Crystal, Space group, System, Theory, Result
YInCu2O4, #166, 1 + 1 superlattice, LDA+U, electron effective mass m* 0.44 m0
NbRuNiAl, #99, -, r²SCAN, "near-Fermi-level density of states (DOS, window half-width ≈ 0.2 eV) 0.829 states/eV per atom; avg. Fermi velocity vF 3.404 10⁵ m/s"
LaZnInGa2, #44, -, BLYP, "near-Fermi-level density of states (DOS, window half-width ≈ 0.2 eV) 0.330 states/eV per atom"
Al2Hf2O7, #12, -, HSE06, formation energy from the elements -3.17 eV per atom
BaCaSbF, #129, -, r2SCAN+SOC, formation energy from the elements -2.31 eV per atom
CaRhN, #131, -, SCAN+rVV10, formation energy from the elements -0.77 eV per atom
AlB2N3, #156, +1% biaxial strain in the (11-20) plane, GW (G₀W₀@r2SCAN), calculated smallest direct gap 6.020 eV
Ca2ZrMnO6, Fm-3m, on the lattice of Sr2ZrMnO6, HSE06, largest local spin magnetic moment μ_spin 2.715 μ_B